Computed values

## bare 4H-SiC(11-20), S atom (in C2H5S; bonded to C, and to Si of the surface) of reacted EtSH (split into C2H5S (on Si) and H (on C)), coverage 0.93 per nm²
r2SCAN ΔSCF on r2SCAN+rVV10 geometries results
remark: not checked against measurements; other products may be lower
S 2p3/2 binding energy shift vs. S bound to H and C in gaseous EtSH: -2.17 eV
initial-state part of the S 2p3/2 shift (relative to S bonded to H and C in gaseous EtSH): 0.07 eV
final-state (screening) part of the S 2p3/2 shift (relative to S bonded to H and C in gaseous EtSH): -2.24 eV

## bare Pt(111), S atom (bonded to H and C, and to Pt of the surface) of intact adsorbed EtSH, coverage 0.94 per nm²
PBEsol ΔSCF on r2SCAN+rVV10 geometries results
remark: not checked against measurements
core-level S 2p3/2 binding-energy shift (relative to S bonded to H and C in gaseous EtSH, after adding the adsorbate-free surface's work function): 0.05 eV